{"formula": "the reaction CH3NC(CH3)O* → CH3C(O)NCH2* + H* on Ir(111)", "xc": "r2SCAN+rVV10//rev-vdW-DF2", "remark": "not checked against measurements", "reaction energy relative to isolated adsorbed species, without coadsorbate interactions [eV]": -0.17}